Simulation summary

The (010) surface of CaV2O6 [C2/c] (9.8 Å film) was studied in r2SCAN meta-GGA, where its surface energy σ equals 0.54 J/m2.